Simulation summary

| formula | space group | method | remark | highest optical phonon frequency at Γ [1/cm] |
|---|---|---|---|---|
| monoclinic RbCl2 | C2/m | BEEF-vdW | without LO-TO splitting | 339 |
| gamma-lithium metaborate | - | DFT-PBEsol | without LO-TO splitting | 961 |